tetragonal Al7IrY2Ge4 (space group P-421m, No. 113) by r2SCAN meta-GGA → electrons per atom (filled shells, Y 4d) 2.1, band centre from the Fermi level (filled shells, Y 4d) -2.85 eV, electrons per atom (filled shells, Ir 5d) 8.3, band centre from the Fermi level (filled shells, Ir 5d) -3.74 eV, electrons per atom (filled shells, Al 3p) 2.0, band centre from the Fermi level (filled shells, Al 3p) -4.30 eV
hexagonal Fe6LuGe6 (space group P6/mmm, No. 191) by r2SCAN meta-GGA → electrons per atom (filled shells, Lu 5d) 2.6, band centre from the Fermi level (filled shells, Lu 5d) -3.71 eV, electrons per atom (filled shells, Lu 4f) 14, band centre from the Fermi level (filled shells, Lu 4f) -4.97 eV, electrons per atom (filled shells, Fe 3d) 6.8, band centre from the Fermi level (filled shells, Fe 3d) -2.96 eV
monoclinic MoNdBa2O6 (space group C2/m, No. 12) by r2SCAN+U → electrons per atom (filled shells, O 2p) 5.0, band centre from the valence band top (filled shells, O 2p) -3.27 eV
Pd2GaAl4 (space group R-3m) by r2SCAN meta-GGA → electrons per atom (filled shells, Pd 4d) 9.3, band centre from the Fermi level (filled shells, Pd 4d) -4.37 eV, electrons per atom (filled shells, Ga 4s) 1.1, band centre from the Fermi level (filled shells, Ga 4s) -6.63 eV, electrons per atom (filled shells, Ga 4p) 2.3, band centre from the Fermi level (filled shells, Ga 4p) -3.04 eV
CrU2S6 (space group P21/c) by r2SCAN meta-GGA → electrons per atom (filled shells, Cr 3d) 4.8, band centre from the Fermi level (filled shells, Cr 3d) -2.50 eV, electrons per atom (filled shells, U 6d) 2.5, electrons per atom (filled shells, U 5f) 2.8, band centre from the Fermi level (filled shells, U 5f) -1.01 eV, electrons per atom (filled shells, S 3p) 4.4
monoclinic GaInLiCl5 (space group C2/c, No. 15) by r2SCAN+rVV10 → electrons per atom (filled shells, In 5s) 1.9, band centre from the valence band top (filled shells, In 5s) -1.67 eV, electrons per atom (filled shells, In 5p) 0.7, electrons per atom (filled shells, Ga 4s) 0.9, band centre from the valence band top (filled shells, Ga 4s) -9.15 eV, electrons per atom (filled shells, Ga 4p) 1.5
cubic BiAu4Ag (space group F-43m, No. 216) by r2SCAN meta-GGA → electrons per atom (filled shells, Bi 6p) 3.3, band centre from the Fermi level (filled shells, Bi 6p) -3.16 eV
monoclinic Zn3V4Ti2N3 (space group C2/c, No. 15) by r2SCAN meta-GGA → electrons per atom (filled shells, Ti 3d) 2.8, band centre from the Fermi level (filled shells, Ti 3d) -2.26 eV, electrons per atom (filled shells, V 3d) 3.9, band centre from the Fermi level (filled shells, V 3d) -2.49 eV, electrons per atom (filled shells, Zn 3d) 9.9, band centre from the Fermi level (filled shells, Zn 3d) -7.30 eV
rhombohedral Nb4SnBa6O18 (space group R-3m, No. 166) by r2SCAN meta-GGA → electrons per atom (filled shells, Ba 5p) 5.9, band centre from the valence band top (filled shells, Ba 5p) -10.20 eV, electrons per atom (filled shells, Sn 5s) 0.6, band centre from the valence band top (filled shells, Sn 5s) -6.53 eV, electrons per atom (filled shells, Sn 5p) 0.9, band centre from the valence band top (filled shells, Sn 5p) -3.87 eV
monoclinic Ba2GeTe2Se2 (space group P21/m, No. 11) by r2SCAN+rVV10 → electrons per atom (filled shells, Ba 5p) 6.0, band centre from the valence band top (filled shells, Ba 5p) -12.98 eV, electrons per atom (filled shells, Ge 4s) 1.3, band centre from the valence band top (filled shells, Ge 4s) -9.47 eV, electrons per atom (filled shells, Ge 4p) 2.4, electrons per atom (filled shells, Te 5s) 1.8
monoclinic NiCu2Se3 (space group Cc, No. 9) by r2SCAN meta-GGA → electrons per atom (filled shells, Cu 3d) 9.6, band centre from the Fermi level (filled shells, Cu 3d) -2.54 eV, electrons per atom (filled shells, Ni 3d) 8.6, band centre from the Fermi level (filled shells, Ni 3d) -2.38 eV, electrons per atom (filled shells, Se 4p) 4.7, band centre from the Fermi level (filled shells, Se 4p) -3.46 eV
monoclinic Ir2Fe (space group Cm, No. 8) by r2SCAN meta-GGA → electrons per atom (filled shells, Fe 3d) 6.5, band centre from the Fermi level (filled shells, Fe 3d) -3.24 eV, electrons per atom (filled shells, Ir 5d) 7.9, band centre from the Fermi level (filled shells, Ir 5d) -3.76 eV